Computed values

crystal  symmetry  system  theory  remark  result
tetragonal UMn$_2$Ge$_2$  I4/mmm, #139  (001) in-plane biaxial strain of +1.2%  MACE-MPA-0 (machine-learned potential)  -  energy relative to the unstrained cell 1.721 meV/atom; mean in-plane stress, positive in tension 1.369 GPa
trigonal SrScAg$_2$Ga$_2$  P$\bar{3}$m1, #164  +1.5% axial strain in the [0001] direction  SevenNet-0 (machine-learned potential)  -  energy relative to the unstrained cell 0.687 meV/atom; uniaxial stress, positive in tension 0.630 GPa
monoclinic ZrTi$_3$Si$_3$Ge  Pm, #6  strained +5.4% in shear between [100] and [010]  PET-MAD-S 1.6 (machine-learned potential)  -  energy relative to the unstrained cell 10.37 meV/atom; shear stress 3.981 GPa
rhombohedral Pb$_7$S$_3$Se$_3$Te  R3m, #160  (0001) in-plane biaxial strain of +2%  r2SCAN  -  energy relative to the unstrained cell 5.198 meV/atom; mean in-plane stress, positive in tension 1.447 GPa
InGa5P2Sb4  P3m1  -0.75% biaxial strain in the (0001) plane  PET-MAD-S 1.6+D3(BJ) (machine-learned potential)  -  energy relative to the unstrained cell 1.118 meV/atom; mean in-plane stress, positive in tension -0.922 GPa
In2AlGaSe6  R3m  +1.5% uniaxial strain along [11-20]  PET-MAD-S 1.6+D3(BJ) (machine-learned potential)  -  energy relative to the unstrained cell 1.344 meV/atom; uniaxial stress, positive in tension 1.133 GPa
FeNi5  Cmmm  +1.5% uniaxial strain along [001]  EAM (force field)  -  energy relative to the unstrained cell 0.878 meV/atom; uniaxial stress, positive in tension 1.762 GPa
monoclinic Pt$_2$Ge$_2$TeSe  P2$_1$, #4  -1% axial strain in the [010] direction  PBEsol  -  energy relative to the unstrained cell 1.420 meV/atom; uniaxial stress, positive in tension -2.239 GPa
Ag2Te2S  C2/m  +1.5% uniaxial strain along [010]  PET-OMat-S (machine-learned potential)  -  energy relative to the unstrained cell 0.598 meV/atom; uniaxial stress, positive in tension 0.458 GPa
rhombohedral LaSn$_2$BiO$_6$  R$\bar{3}$, #148  +1% axial strain in the [11$\bar{2}$0] direction  PET-OMAD-S (machine-learned potential)  -  energy relative to the unstrained cell 0.108 meV/atom; uniaxial stress, positive in tension 0.427 GPa
tetragonal CaTiIrAl  P4/nmm, #129  (110) in-plane biaxial strain of -1.5%  PBEsol  -  energy relative to the unstrained cell 4.866 meV/atom; mean in-plane stress, positive in tension -2.962 GPa
C6Cl6  P21/c  +1% biaxial strain in the (100) plane  rVV10  -  energy relative to the unstrained cell 0.210 meV/atom; mean in-plane stress, positive in tension 0.193 GPa
VCo5Ga6  Immm  +3% biaxial strain in the (010) plane, other dimensions held  PBEsol  doubtful  energy relative to the unstrained cell 24.30 meV/atom
rhombohedral NaLaZr$_2$O$_6$  R3, #146  -1.5% axial strain in the [1$\bar{1}$00] direction  PBEsol  -  energy relative to the unstrained cell 1.919 meV/atom; uniaxial stress, positive in tension -2.912 GPa
orthorhombic V$_4$O$_9$  Pnma, #62  under uniaxial strain of +1.5% in the [010] direction, other dimensions fixed  MACE-MPA-0 (machine-learned potential)  -  energy relative to the unstrained cell 1.559 meV/atom; uniaxial stress, positive in tension 2.617 GPa
antiperovskite Ti$_3$InN  -  -2.4% axial strain in the [001] direction  PBEsol  -  energy relative to the unstrained cell 1.349 meV/atom; uniaxial stress, positive in tension -2.386 GPa
rhombohedral ordered Ni$_3$Si$_{0.5}$Ge$_{0.5}$  R$\bar{3}$m, #166  under uniaxial strain of +1.5% in the [0001] direction, other dimensions fixed  MACE-MPA-0 (machine-learned potential)  -  energy relative to the unstrained cell 2.581 meV/atom; uniaxial stress, positive in tension 4.859 GPa
monoclinic SnGe$_2$SeTe$_2$  Cm, #8  +0.75% axial strain in the [010] direction  PBEsol  -  energy relative to the unstrained cell 0.289 meV/atom; uniaxial stress, positive in tension 0.506 GPa
ZrMnGe  I4/mmm  +2.25% uniaxial strain along [001]  PBEsol  -  energy relative to the unstrained cell 5.057 meV/atom; uniaxial stress, positive in tension 4.569 GPa
trigonal Pb$_3$Sn$_3$S$_4$Se$_2$  P3m1, #156  -3% axial strain in the [11$\bar{2}$0] direction  PBEsol  -  energy relative to the unstrained cell 4.368 meV/atom; uniaxial stress, positive in tension -1.816 GPa
monoclinic Cd$_4$HgTe$_2$Se$_3$  Cm, #8  ε$_{biax}$ = +3% in the (100) plane, all other strains zero  PBEsol  -  energy relative to the unstrained cell 16.02 meV/atom; mean in-plane stress, positive in tension 2.792 GPa
Hf4FeCu3  Pmmm  +0.8% biaxial strain in the (001) plane  PET-OMat-S (machine-learned potential)  -  energy relative to the unstrained cell 1.306 meV/atom; mean in-plane stress, positive in tension 1.562 GPa
zinc(II) chloride (ZnCl$_2$)  -  2D sheet, in-plane ε$_{xx}$ = ε$_{yy}$ = +1.5%  PBEsol  -  energy relative to the unstrained cell 1.716 meV/atom; mean in-plane stress, positive in tension 0.884 N/m
rhombohedral TaV$_2$MoO$_6$  R3, #146  ε$_{biax}$ = +1.6% in the (0001) plane, all other strains zero  PET-OMat-S (machine-learned potential)  doubtful: it relaxed to a cell whose proportions differ from the given one's by over 8%  energy relative to the unstrained cell 6.487 meV/atom; mean in-plane stress, positive in tension 5.315 GPa
Cu4 Pb4 S1 Se4 Te1  P1̄, #2  biaxial ε∥ = +2.4%, (100) plane  MACE-MPA-0 (machine-learned potential)  -  energy relative to the unstrained cell 2.862 meV/atom; mean in-plane stress, positive in tension 0.738 GPa
tetragonal Ta$_5$VCr$_2$  I4/mmm, #139  ε$_{biax}$ = +4.5% in the (110) plane, all other strains zero  MACE-MPA-0 (machine-learned potential)  -  energy relative to the unstrained cell 84.31 meV/atom; mean in-plane stress, positive in tension 16.53 GPa
rhombohedral Hf$_3$Si$_3$N$_8$  R3, #146  ε$_{biax}$ = +4.5% in the (0001) plane, all other strains zero  PET-OMAD-S (machine-learned potential)  -  energy relative to the unstrained cell 43.59 meV/atom; mean in-plane stress, positive in tension 12.25 GPa
tetragonal Sr$_2$Ca$_2$Sb$_2$S  I4/mmm, #139  strained +2.25% in shear between [001] and [110]  PET-OMAD-S (machine-learned potential)  -  energy relative to the unstrained cell 1.016 meV/atom; shear stress 0.436 GPa
orthorhombic ordered MnAl$_{1.5}$Ga$_{1.5}$  C222, #21  (001) in-plane biaxial strain of +1.2%  PBEsol  doubtful  energy relative to the unstrained cell 2.897 meV/atom
monoclinic Fe$_3$Pd$_3$Pt$_2$Ni$_2$  Pm, #6  strained +1.8% in shear between [100] and [010]  EAM (force field)  -  energy relative to the unstrained cell 1.001 meV/atom; shear stress 1.385 GPa
Ga3AlPAs3  P3m1  +2% biaxial strain in the (10-10) plane  CHGNet 0.3.0 (machine-learned potential)  -  energy relative to the unstrained cell 3.448 meV/atom; mean in-plane stress, positive in tension 1.268 GPa
ReO3-type tungstic oxide  -  strained +4.5% in shear between [110] and [001]  LDA  -  energy relative to the unstrained cell 5.914 meV/atom; shear stress 3.098 GPa